Calculated properties

* CsAlSeTe (Fmmm), +3% uniaxial strain along [010]: PBE0@PBE calculated bandgap 3.72 eV
* vanadium titanium silicide (VTiSi2) (P21/m): PBEsol V/N 13.7 Å3/atom
* Cr4CAsP (P-62m): PBE V/N 11.5 Å3/atom
* Li-Pb-In compound Li2PbIn (P4/mmm): PBE (remark: without LO-TO splitting) highest optical phonon frequency at Γ 280 1/cm